DFT results

With DFT (r2SCAN), we obtain for an O atom (bonded to 3 Zn; 3.67 Å from the defect) at interstitial H (charge +1; as a hydroxyl; nearest metals In at 2.5 Å, Zn at 2.5 Å, Zn at 2.6 Å, Zn at 2.8 Å and Zn at 2.8 Å) in amorphous oxide of In and Zn in the atomic ratio 1:5 (remark: such values missed their lab check; a learned potential made the glass; includes a lasting rearrangement of the glass) a nuclear quadrupole coupling constant C_Q of ¹⁷O of 4.42 MHz and an EFG asymmetry parameter η of 0.55.

With r2SCAN+rVV10, we obtain for Ru substituting for Sc at the coincidence interface of Al3Sc(111) with two sheets of graphene (one solute atom per 0.87 nm², matched at 3:16 surface cells, rotated by 30°, graphene strained by 1.8% and 1.8%) (remark: not checked against measurements; an idealized interface, with no sites tried inside the graphene) a segregation energy at the most stable site, relative to a substitutional site in bulk Al3Sc (negative = favorable segregation) of -1.18 eV.

With RPBE//r2SCAN+rVV10, we obtain for the reaction Mg* + 2 F* + 2 Zn(C2H5)2(g) → Mg vacancy + Mg(C2H5)2(g) + 2 ZnF(C2H5)(g) at a top Mg atom (originally bonded to 5 F) on MgF2(110) (1.58 nm² cell) (remark: r2SCAN+rVV10 missed its lab check on which materials etch) an overall reaction energy, normalised to the number of atoms removed of 6.19 eV.

Calculations on substitutional beryllium in Ru [P63/mmc, no. 194] with PBEsol on r2SCAN geometries (remark: not checked against measurements) yield a heat of solution of Be from bulk beryllium of 0.54 eV.

With hybrid DFT (HSE06), we obtain for a substitutional lithium impurity at the gallium site neighboring a substitutional titanium impurity at the gallium site in beta-Ga2O3 [C2/m, no. 12] (charge 0, spin 1/2, on the Ga site with 4 O at a mean 1.84 Å and the Ga site with 6 O at a mean 2.00 Å, about C1 symmetry, nucleus: Ti with 6 O at 1.75 to 2.21 Å, part of the defect, 4.52 Å from the atom with the most spin) (remark: transition-metal guests' couplings missed their lab check) a ⁴⁷Ti Fermi contact term a_iso of -0.12 MHz and a dipolar hyperfine constant T for ⁴⁷Ti (A∥ = a_iso + 2T) of -0.05 MHz.

Calculations on an O atom (in C9H21O3Ti; bonded to C and Ti) of the adsorbed product of the step O-H* + Ti(OiPr)4 → O-Ti(OiPr)3* + iPrOH on chlorinated α-Al2O3(0001), with 5.1 terminal Cl and 5.1 bridging OH per nm² (coverage 0.73 per nm²) with PBEsol ΔSCF on r2SCAN+rVV10 geometries (remark: its lab check passed, but had no case like this; the product may have lower forms) yield an O 1s core ionization energy (relative to the vacuum level of the surface with no adsorbate, calibrated using one experimental peak) of 538.49 eV and an O 1s CLS relative to the substrate component of 0.45 eV.

With HSE06 (relaxed in HSE06), we obtain for interstitial H in amorphous In-Ge-O with an In/Ge atomic ratio of 5/1 (155-atom model no. 5, E_F = E_CBM, chemical potential from ½H2) (remark: a learned potential made the glass; the activation energy is too high, to judge by measurements on In-Ga-Zn oxides) a formation energy of the most stable site plus percolation barrier for migration, charge +1 of -0.27 eV.

Calculations on an In atom (bonded to 6 O; 2.99 Å from the defect) at interstitial H (charge -1; as a hydroxyl; nearest metals Zn at 2.4 Å, In at 2.6 Å, In at 2.9 Å, In at 3.0 Å and In at 3.0 Å) in amorphous In-Zn oxide (In:Zn = 5:1) with LAK on r2SCAN geometries (remark: such values missed their lab check, which had only other elements; a learned potential made the glass; the structure isn't a minimum in HSE06; it may ionize in a larger cell; metals trap two of the electrons, and in HSE06 such forms are almost never as stable as charge +1; includes a lasting rearrangement of the glass) yield a ¹¹⁵In nuclear quadrupole coupling constant (C_Q) of -129 MHz.

With RPBE + harmonic transition-state theory on rescaled rev-vdW-DF2 geometries and vibrations, we obtain for F diffusion into the Si/Ti-terminated TiSi(210) surface (axes b < c < a, the most weakly bound atom of an adsorbed layer of 10.3 F atoms/nm² (10 per cell), with the others left on the surface, from its most stable site on the surface to that up to 2.15 Å deep) (remark: not checked against measurements; metastable, as a structure with a displaced host atom lies lower) a decimal logarithm of the rate constant k in reciprocal seconds at 200 °C of -13.9, a decimal logarithm of the rate constant k in reciprocal seconds at 300 °C of -9.2 and a decimal logarithm of the rate constant k in reciprocal seconds at 400 °C of -6.0.

With DFT-PBEsol, we obtain for O on Se's site next to a vacancy of Se in 2H-WSe2 [P63/mmc] (2H polytype, at the measured lattice, charge 0, C3v symmetry, local vibrational mode: the 2nd highest of 2, 2-fold degenerate) a harmonic wavenumber of 487 cm-1.

With LAK on r2SCAN geometries, we obtain for a Zn atom (bonded to 4 O; 3.62 Å from the defect) at interstitial H (charge +1; as a hydroxyl; nearest metals In at 2.6 Å, In at 2.7 Å, In at 3.0 Å, In at 3.1 Å and In at 3.1 Å) in amorphous oxide of In and Zn in the atomic ratio 2:1 (remark: such values missed their lab check; a learned potential made the glass; includes a lasting rearrangement of the glass) a ⁶⁷Zn quadrupolar coupling constant C_Q of 34.6 MHz.

Calculations on layered hexagonal (held flat) AlN with Sb on 8.33% of the cation sites (stress-free, one quasi-random Al44Sb4N48 cell) with r2SCAN+rVV10 yield a mean q_B(Al) of 2.52 e, a mean q_B(Sb) of 1.56 e and a mean q_B(N) of -2.44 e.